First-principles data

compound  case  theory  remark  E(heaped or upright) − E(flat-lying) [eV]
Mg_3 on bare wz-ZnO(10-10)  unreacted with the surface  PBEsol  the same calculation in r2SCAN+rVV10 missed its lab check; a larger cell may hold a lower, longer shape; rests on an intact structure that is metastable against reacting with the surface  0.47
Sb_6 on clean Si(100)-p(2×2) with buckled dimers  unreacted with the surface  r2SCAN+rVV10  this method missed its lab check  0.67
Sb_6 on TiN(111):F, with F in all sites of the next N layer  unreacted with the surface  RPBE  the same calculation in r2SCAN+rVV10 missed its lab check; an idealized termination  -1.46
a 5-atom Zn cluster on monolayer WS2  unreacted with the surface  r2SCAN+rVV10  this method missed its lab check; a larger cell may hold a lower, longer shape  0.03
TaC(100)-supported Fe_3 cluster (bare support)  unreacted with the surface  r2SCAN+rVV10  this method missed its lab check  2.00
a 5-atom Mg cluster on bare TiC(100)  unreacted with the surface  PBEsol  the same calculation in r2SCAN+rVV10 missed its lab check; a larger cell may hold a lower, longer shape  0.24
Re6/Cu(100)  unreacted with the surface  RPBE  the same calculation in r2SCAN+rVV10 missed its lab check  0.06
GaN(10-10)-supported Re_6 cluster (bare support)  unreacted with the surface  HSE06+D3(BJ)//r2SCAN+rVV10  the same calculation in r2SCAN+rVV10 missed its lab check; a larger cell may hold a lower, longer shape; rests on an intact structure that is metastable against reacting with the surface; the flat form isn't level  0.93